Compound & Space group & Case & Functional & Result \\
\hline
orthorhombic palladium monogermanide (010) & - & 5.3 Å slab & DFT-PBE & average DOS within approximately ±0.4 eV of the Fermi level 0.441 states/eV per atom \\
titanium nitride (TiN) & I4/mmm & sulfur substitutional on nitrogen, (001)-oriented, in-plane biaxial strain of +0.75%, 1 of 16 sites doped & DFT-PBEsol & average DOS within approximately ±0.4 eV of the Fermi level 0.406 states/eV per atom \\
Si$_{2}$CGe & P3m1 & gallium substitutional on silicon (next to 4 C), 25% Ga-doped & PBE+D3(BJ) & average DOS within approximately ±0.4 eV of the Fermi level 0.134 states/eV per atom \\
C54-titanium disilicide & - & - & DFT (LDA) & average DOS within approximately ±0.4 eV of the Fermi level 0.356 states/eV per atom \\
MoSSe3V & P3m1, trigonal & - & PBE+D3(BJ) & average DOS within approximately ±0.4 eV of the Fermi level 0.335 states/eV per atom; spin polarization near the Fermi level -26.24 %; maximum local spin moment 0.757 μB \\
SnSi3CGe3 & Pm & As substituting for Ge (next to 2 Si and 2 Sn), 16.7% As & DFT (LDA) & average DOS within approximately ±0.4 eV of the Fermi level 0.162 states/eV per atom \\
TiZrCN & P4/mmm & Mo substituting for Ti, 1 in 8 & DFT-r2SCAN & average DOS within approximately ±0.4 eV of the Fermi level 0.323 states/eV per atom \\
SbNbS$_{4}$ & P-6m2 & tungsten substitutional on niobium, 14.3% W-doped & vdW-DF & average DOS within approximately ±0.4 eV of the Fermi level 0.507 states/eV per atom \\